r2SCAN run on MnO4Ti (space group Cmmm) finished: density = 4.70 g/cm³, energy above competing phases = 20 meV/atom, cohesive energy = 5.86 eV/atom
HSE06 run on B2O4Sr (space group Pbca) finished: computed band gap = 6.9 eV
r²SCAN, from the optical spectrum run on K5Te (space group Pmmn) finished: plasma energy of the free electrons = 2.32 eV
r2SCAN run on Au2Cu3La (space group P6/mmm) finished: magnetic moment = 0.0 μB per atom
r²SCAN+U run on CaCdFeO6Ta (space group R3) finished: volume = 12 Å³ per atom
PBEsol run on As3SeSn4 (space group I4/mmm), (001)-oriented surface finished: surface energy = 0.4 J/m²
r2SCAN run on HMg2Pt (space group I4/mcm), (211)-oriented surface finished: work function = 3.9 eV
r²SCAN with the coupling to phonons run on Ge3Mo4Si (space group R3), spin-orbit: if heavy finished: Sommerfeld coefficient γ in r2SCAN, with any correction for spin-orbit coupling = 24.23 mJ/(mol K²)
HSE06 run on GeNiO3 (space group C2/c) (remark: without scattering by spins) finished: lattice thermal conductivity along a at 300 K by the Boltzmann equation in HSE06 = 9.10 W/(m K), lattice thermal conductivity along b at 300 K by the Boltzmann equation in HSE06 = 9.21 W/(m K), lattice thermal conductivity along c at 300 K by the Boltzmann equation in HSE06 = 14.13 W/(m K), mean lattice thermal conductivity with one isotope of each element at 300 K by the Boltzmann equation in HSE06 = 11.39 W/(m K), lattice thermal conductivity in its best direction at 300 K by the Boltzmann equation in HSE06 = 16.07 W/(m K)
r2SCAN run on Ru5Si3 (space group P4/mmm), (104)-oriented surface finished: surface energy = 2.0 J/m²
r²SCAN's bands fitted to HSE06's (with spin-orbit coupling) run on HfI2 (space group P63/mmc), temperature: 600, bands: hse06, carriers: holes, doping: 19 finished: band gap of the bands used, in HSE06 with spin-orbit coupling = 0.67 eV
HSE06 run on LaSbSiO6 (space group P-31c) finished: computed least direct gap = 5.94 eV
Boltzmann equation in r²SCAN run on CsIrO6Ta (space group Imma), temperature: 300 finished: mean width of the phonons, as a share of their frequency, in r2SCAN at 300 K = 2.1 %, share of the lattice thermal conductivity that is tunnelling between modes at 300 K by the Boltzmann equation in r2SCAN = 9.02 %
r²SCAN+rVV10 run on BeK4Sb2 (space group R-3m) finished: magnetic moment = 0.0 μB per atom
r2SCAN run on CaO2Sc (space group Fd-3m), (210)-oriented surface finished: surface energy = 1.0 J/m²
Meep, on r²SCAN run on AlGaY (space group P63/mmc) finished: wire-grid extinction ratio at 365 nm = 31.9 dB, wire-grid transmittance at 365 nm = 66 %